{"compound": "Mg3V2O8", "space_group": "R-3m, #166", "method": "HSE06 hybrid DFT", "bulk modulus [GPa]": 124}
{"compound": "VWMo2Si8", "space_group": "Cmm2", "method": "HISS+SOC", "density of states within about 0.4 eV of the Fermi level [states/eV per atom]": 0.202}
{"compound": "MgCu2SiSSe3 (010)", "space_group": "Cm, #8", "system": "7.9 Å film", "method": "HSE06 hybrid DFT", "surface energy [J/m²]": 0.50}
{"compound": "BaLa2S4", "space_group": "I-42d, #122", "system": "point defect Cl_{S}, 1 in 16", "method": "DFT-LDA", "remark": "doubtful: it includes the strain energy of another functional's geometry", "substitution energy [eV]": 0.30}
{"compound": "FeAu4", "system": "(101) film, about 8 Å thick ({551} on the underlying cubic axes), with Ag for the outermost Au", "method": "DFT (PBEsol)", "work function [eV]": 4.73}
{"compound": "Co2PdNi3 (100)", "space_group": "C2/m, #12", "system": "8.2 Å film", "method": "r2SCAN meta-GGA", "work function [eV]": 4.87}
{"compound": "SrReO3", "space_group": "C2/m, #12", "system": "point defect Nb_{Re}, 1 in 6", "method": "HSE06 hybrid DFT", "lattice constant a [Å]": 12.77, "lattice constant b [Å]": 5.765, "lattice constant c [Å]": 4.321, "mean distance from the doped site to its 5 nearest neighbours [Å]": 2.068, "change in volume per atom [%]": 1.333}
{"compound": "Sc2InN3", "space_group": "P2/m, #10", "system": "neutral point defect V_{In}, 24-atom cell", "method": "revM06", "remark": "doubtful: the moment doesn't fit the electron count, so bands are partly filled on this k-mesh", "calculated widest gap near the Fermi level [eV]": 0.720, "calculated gap between filled and empty levels [eV]": 0.000, "net spin moment of the cell [μB]": 1.5, "largest spin moment on one atom [μB]": 0.447}
{"compound": "Mg3PtPd2Zn3", "space_group": "P-62m", "system": "Cd substituting for Zn, 1 in 9", "method": "DFT (PBEsol)", "substitution energy [eV]": 0.09}
{"compound": "CsHgTlCl6 (11-20)", "space_group": "P312, #149", "system": "3.4 Å film", "method": "DFT (PBEsol)", "electron affinity [eV]": 4.31}
{"compound": "Ti2ZnGe3 (010)", "space_group": "Amm2, #38", "system": "7.3 Å film", "method": "r2SCAN meta-GGA", "calculated band gap [eV]": 0.00}
{"compound": "Zr4CuGa", "space_group": "P4/mcc", "method": "MACE-MPA-0 (machine-learned potential)", "lowest optical phonon at the zone centre (negative if imaginary) [cm⁻¹]": 68.21}